| Compound | Symmetry | System | Functional | Remark | Result |
|---|---|---|---|---|---|
| Sr2NiO3Cl | - | (100) thin film, about 8 Å thick, with Mn for the outermost Ni | DFT (PBEsol) | - | mean nearest-neighbor separation 2.198 angstrom; out-of-plane distance between the outermost atoms 6.514 angstrom; distance from a substituted site to the nearest host atom in the film 1.740 angstrom |
| Fe2PtPdNi2 | No. 123 | (110) slab, 3.7 Å film | DFT (PBEsol) | - | net magnetization 1.39 Bohr magnetons per atom |
| Sr2Ag6Sn | No. 164 | (10-10) slab, 10.3 Å film | DFT (PBEsol) | - | vacuum work function 2.93 eV |
| Ir6Rh6TiAl3 | Fmm2 | - | HSE06 hybrid DFT | - | ΔHf -0.61 eV atom⁻¹ |
| Ga2PSb | C2/m | (010) surface, 5.5 Å film | DFT (PBEsol) | doubtful | density of states within about 0.2 eV of the Fermi energy 0.521 states/eV per atom |
| TaMoRuCo2Rh3 | Pm | - | r2SCAN meta-GGA | - | ΔHf -0.21 eV atom⁻¹ |
| MoCo2 | No. 63 | (001) slab, 4.1 Å film | WC | - | net magnetization 0.22 Bohr magnetons per atom |
| BaNiSnGe2 | Fmm2 | - | rMS-RPBEl | - | density of states within about 0.4 eV of the Fermi energy 0.408 states/eV per atom |
| Ba2HFBr2 | No. 115 | Se_Br, 1 in 8 | HLE17 | - | total spin moment ms of the cell 1 μ_B; maximum site-projected spin moment 0.533 μ_B |
| CdAt2 | - | V_At^{0} in a sheet, 36-atom cell, At-rich | HSE06 hybrid DFT | doubtful: it includes the strain energy of another functional's geometry | ΔEf 2.76 eV |
| GaAl4P2Sb3 | No. 8 | (010) slab, 6.2 Å film | r2SCAN+rVV10 | doubtful: it includes the strain energy of another functional's geometry | surface energy 0.85 J/m² |
| V4WRu | No. 123 | - | DFT (PBEsol) | - | elastic stiffness constant C33 420.7 GPa; elastic stiffness constant C44 74.60 GPa; Poisson's ratio (Voigt–Reuss–Hill average) 0.334; polycrystalline longitudinal elastic wave velocity vl 6.055 km s⁻¹; speed of sound (shear waves, polycrystal) 3.024 km s⁻¹; elastic Debye temperature θD 425.7 K |
| V5P3 | P63/mcm | neutral P-on-V antisite (8-fold site), 32-atom cell, P-rich | HSE06 hybrid DFT | doubtful: it includes the strain energy of another functional's geometry | ΔEf 1.95 eV |
| GaI2 | No. 5 | (100) slab, 8.2 Å film | DFT (PBEsol) | - | calculated electronic band gap 2.50 eV |
| VMo6 | No. 166 | (0001) slab, 18.8 Å film | SCAN+rVV10 | doubtful: it includes the strain energy of another functional's geometry | surface energy 3.45 J/m² |
| Cu2HfSe2Te | No. 12 | (110) slab, 11.5 Å film | vdW-DF2 | doubtful: it includes the strain energy of another functional's geometry | surface energy 0.42 J/m² |